First-principles data

According to vdW-DF-C09, PdAu2In (P4/mmm) has an electronic density of states near the Fermi level (within about 0.2 eV) of 0.426 states/eV per atom and an average Fermi velocity of 7.108 10⁵ m/s.
According to DFT (r2SCAN), ordered GaAs0.25P0.75 (I-42m) (remark: without LO-TO splitting) has a highest phonon wavenumber at q = 0 (without LO–TO splitting) of 380 1/cm.
At the DFT (r2SCAN) level, Mg2PbGeN4 (Pmn21) (remark: doubtful: two programs disagree under PBEsol) shows a formation energy per atom of -0.4 eV atom⁻¹.
According to TM, CuIn3As2S2 (P-4m2) has a cell volume per atom of 24 Å³/atom.